Computed values

## adsorbate-free Cu(111), surface Cu atom (bonded to H and 9 Cu; level with the adsorbate-free surface's top heavy atom; one of 2 alike) beside reacted AlH3(NMe3) (split into C3H11AlN (on Cu) and H (on Cu)), coverage 1.14 per nm²
RPBE ΔSCF on r2SCAN+rVV10 geometries results
remark: its lab check passed, but had no case like this; other products may be lower
core-level Cu 2p3/2 binding energy (from the Fermi level, calibrated to one measured line): 932.73 eV
core-level Cu 2p3/2 binding-energy shift (relative to the substrate's own line): -0.08 eV